Q: What does r2SCAN+rVV10 give for non-polar orthorhombic (Pbcn) HfO2 with Al on 6.25% of the cation sites and W on 3.12% of the cation sites (stress-free, one quasi-random Hf29Al2WO64 cell) (remark: not checked against measurements)?
A: The ΔE vs. Pca2_1 is 25.2 meV per formula unit.

Task: estimate the PBE0-D3(BJ)//ωB97X-D3(BJ) result for the gas-phase dissociative electron attachment e⁻ + Fe(dmbd)(CO)3 → Fe(CO)3⁻ + dmbd (dmbd: 2,3-dimethylbutadiene) (remark: not checked against measurements; the double hybrid and the other functionals disagree; a ground state's spin is unsure).
Answer: thermodynamic energy threshold E_thr at 0 K 0.81 eV

Task: estimate the PBEsol on HSE06 geometries result for Sc on Hf's site next to interstitial H in HfO2 [Pca21] (charge -1, spin 1/2, about C1 symmetry, nucleus: Sc with 7 O at 2.11 to 2.31 Å and 1 H at 2.39 Å, part of the defect, 2.39 Å from the atom with the most spin) (remark: transition-metal guests' couplings missed their lab check; this charge is never the stable one; the electron may be partly the host's own).
Answer: isotropic component of the ⁴⁵Sc hyperfine interaction -3.44 MHz and anisotropic hyperfine constant b of ⁴⁵Sc (A∥ = a + 2b) -0.54 MHz

Task: estimate the RPBE + harmonic transition-state theory on rescaled r2SCAN geometries and vibrations result for B migration by the interstitial mechanism in WN [Pm-3m] (under 1 bar each of B2H6 and H2, as if the solution stayed dilute and no compound formed) (remark: not checked against measurements; a lower path may have been missed; beyond the dilute limit, so only a formal value).
Answer: base-10 logarithm of the permeability in atoms per meter per second at 100 °C -38.4, base-10 logarithm of the permeability in atoms per meter per second at 400 °C -8.7 and base-10 logarithm of the permeability in atoms per meter per second at 800 °C 5.2

Task: estimate the r2SCAN-D4/SMD//B3LYP-D4 result for the breaking of the Hf-O bond by H₃PO₄(aq) in hafnium silicate modeled as the cluster HfF₃-OSi(OH)₃ (3 further explicit waters, etchant at 1 mol/L, a path on which the metal first binds the new group) (remark: this method missed its lab check; includes the metal's uptake of water; the metal may hold too few waters; forms with a further bridge, which can be much lower, were left out).
Answer: first transition-state free energy referenced to the reactants at infinite separation (hafnium–oxygen bond formation, 25 °C) -51.0 kJ mol⁻¹ and free-energy difference at 25 °C (first intermediate, with the bond intact and a non-water entering group attached to the metal, minus separated reactants) -63.4 kJ mol⁻¹

Q: What does r2SCAN meta-GGA give for the silicon-indium pair (Si_Ga–In_Ga) in beta-gallium oxide (charge +1, on the Ga site with 6 O at 1.94 to 2.07 Å and the Ga site with 4 O at 1.84 to 1.87 Å) (remark: such values missed their lab check, which had only other elements)?
A: The gallium 2p initial-state core-level shift (CLS) in binding energy with respect to the pristine crystal, for the one atom with the lower value among 2 inequivalent types 2.8 Å from the center of the defect is 0.46 eV, the Ga 2p BE shift vs. defect-free bulk in the initial-state approximation (single atom 2.8 Å from the defect centre, higher-valued of 2 environments at this distance) is 0.57 eV, the Ga 2p E_B(defective) − E_B(pristine) in the initial-state picture for an atom 3.6 Å from the defect centre is 0.52 eV, the Ga 2p E_B(defective) − E_B(pristine) in the initial-state picture for an atom 3.9 Å from the defect centre is 0.48 eV, the Ga 2p E_B(defective) − E_B(pristine) in the initial-state picture for an atom 4.0 Å from the defect centre is 0.53 eV and the Ga 2p E_B(defective) − E_B(pristine) in the initial-state picture for an atom 4.2 Å from the defect centre is 0.20 eV.

Task: estimate the ωB97X-D3(BJ) result for the exchange reaction IrH₂F₄(g) + AlH₃(g) → IrH₃F₃(g) + AlH₂F(g).
Answer: length of the reacting Al–H bond in the second reactant 1.59 Å, Mayer bond order of the reacting Al-H bond in the second reactant 0.95 and Hirshfeld charge at the Al center of the second reactant 0.49 e

Q: What does r2SCAN meta-GGA give for zinc oxide (ZnO) [P6₃mc] (wurtzite structure, in compression along [10-10], other stresses relaxed)?
A: The transverse strain perpendicular to the loading direction and to [1̄21̄0] at 12% compressive strain is 1.4 %, the transverse strain perpendicular to the loading direction and to [1̄21̄0] at 14% compressive strain is 1.1 %, the transverse strain perpendicular to the loading direction and to [1̄21̄0] at 16% compressive strain is 0.6 % and the transverse strain perpendicular to the loading direction and to [1̄21̄0] at 18% compressive strain is -0.3 %.

Task: estimate the r2SCAN with semicore states result for a Zn atom (bonded to 5 O at 1.97 to 2.19 Å) in amorphous 1:4:1 indium-gallium-zinc oxide (defect-free, quenched sample 4) (remark: such values missed their lab check; a learned potential made the glass).
Answer: C_Q(⁶⁷Zn) 21.6 MHz

Task: estimate the HSE06 on r2SCAN geometries result for amorphous SiO₂ (densified) containing one interstitial Ir atom (charge +1, Fermi level at mid-gap, mean over cells' lowest sites) (remark: not checked against measurements; the glass is a bond-switching model).
Answer: incorporation energy relative to an isolated Ir atom -1.11 eV

Q: What does r2SCAN with HSE06 band edges give for Ti on Ga's site in Ga7AlAs8 [F-43m] (an ordered alloy, on the 24g site with 4 As neighbours at a mean 2.46 Å) (remark: this method missed its lab check)?
A: The highest stable defect charge state is 1 e and the lowest stable charge state is -1 e.

Q: What does rev-vdW-DF2 give for the band of the O-H stretch of OH bonded to Ga and Hf (one mode per cell) at the reacting site after the step Hf-O-H* + GaMe3 → Hf-O-GaMe2* + CH4 (earlier: HfCl4 binds at O-H and loses Cl as HCl, then H2O replaces the grafted group's Cl with OH, releasing HCl (three times)) on α-cristobalite SiO2(101) with 4.9 single silanols per nm² (1.6 nm² cell) (remark: not checked against measurements; the product may have lower forms)?
A: The I_IR per cell (E ⊥ surface) is 41 km/mol.

Q: What does optB88-vdW//rev-vdW-DF2 give for the reaction CH₃OH* → CH₃O* + H* on Ru(101̄5) precovered with 0.6 p-cymene per nm² (1.69 nm² cell, cymene: p-cymene) (remark: not checked against measurements; the search may have missed a lower arrangement of the layer)?
A: The Δ_rE for separately adsorbed species is -0.99 eV.

Q: What does rev-vdW-DF2 give for the reaction Cu(dmap)2* → Cu(CH3N(CH3)CH2C(CH3)O)(dmap)* + H* on Al/Cu-terminated θ-CuAl2(101) (dmap: 1-dimethylamino-2-propoxide) (remark: the barrier may be far too high, as the path may not begin at the reactant's lowest pose; it probably has a faster way to split)?
A: The transition-state C–H bond length for the bond being broken is 1.82 Å, the imaginary frequency of the transition state (magnitude, rigid slab) is 264 cm^-1, the q_ads(TS), net Bader charge is -1.76 e and the ZPE correction to E_a,fwd is -0.19 eV.

Task: estimate the PW6B95-D3(BJ)//ωB97X-D3(BJ) result for the exchange reaction TaH₃F₂(g) + BH₃(g) → TaH₄F(g) + BH₂F(g) (remark: not checked against measurements).
Answer: enthalpy of reaction at 298 K 79.6 kJ mol⁻¹

Q: What does HSE06 hybrid DFT give for the yttrium-lanthanum pair (Y_Al–La_Al) in corundum (alumina) (charge +1, spin 1/2, about C1 symmetry, nucleus: La with 10 O at 2.15 to 3.01 Å, part of the defect, 4.1 Å from the atom with the most spin) (remark: the isotropic part lacks core polarization)?
A: The isotropic hyperfine constant a_iso of ¹³⁹La is 51.5 MHz and the axial component T of the ¹³⁹La A-tensor (A∥ = a_iso + 2T) is 55.0 MHz.